* LaScO$_{3}$ with the perovskite structure, (001)-oriented film under -1% biaxial strain, space group P21/m: r2SCAN+rVV10 (remark: not checked against measurements) mean lanthanum–ligand distance 2.512 angstrom, shortest bond distance involving lanthanum 2.369 angstrom, La-site ECoN 6.7, maximum atomic displacement of La relative to its ideal position 0.26 angstrom, mean scandium–ligand distance 2.089 angstrom, shortest bond distance involving scandium 2.072 angstrom
* 4H-LaYO$_{3}$, stress-free, space group Cc: r2SCAN+rVV10 (remark: not checked against measurements; the 4H hexagonal cell is probably only metastable; the 4H hexagonal cell is partly reconstructed; the 4H hexagonal cell's phonons weren't tested) mean lanthanum–ligand distance 2.435 angstrom, La-site ECoN 5.9, mean yttrium–ligand distance 2.291 angstrom, Y-site ECoN 6